LaPtInSi$_{2}$ in Pmm2, +1% uniaxial strain along [100] by PET-OMat-S (machine-learned potential) -> atomic volume 20.6 Å3/atom